[HSE06] Rb₂CsKAg₄Te₄ (C2/m): K–neighbour distance averaged over the 12 closest atoms = 3.844 Å, Cs–neighbour distance averaged over the 12 closest atoms = 3.863 Å